At the r2SCAN level, cubic Ca<sub>6</sub>Zn<sub>16</sub>N (Im-3m, cubic) shows an optical dielectric constant (real part, 633 nm) of -13 and a dielectric loss factor ε″ at 633 nm wavelength of 21.
At the r2SCAN level, tetragonal Y<sub>4</sub>ZnGa<sub>3</sub> (P4/mmm, tetragonal) shows an optical dielectric constant (real part, 633 nm) of -0.87 and a dielectric loss factor ε″ at 633 nm wavelength of 29.